DFT results

Calculations on Au-site Pt (next to 12 Pd) in Pd8Au3 (space group C2/m) (1 out of 9) with MACE-MPA-0 (machine-learned potential) yield a substitutional energy of 0.1 eV.
Calculations on Mn2FeCo5Ni12 (space group Pm) with PET-OMat-S (machine-learned potential) yield a Hill shear modulus of 86.06 GPa, an E_VRH of 222.9 GPa, a highest zone-center phonon frequency of the computed cell of 292.1 cm⁻¹, a mixing energy relative to MnFe3Ni6 and MnCo3Ni6 in the P21/m structure of -3.793 meV/atom, a Poisson's ratio νH in the Hill approximation of 0.295 and a longitudinal wave velocity of the polycrystalline aggregate of 5.826 km/s.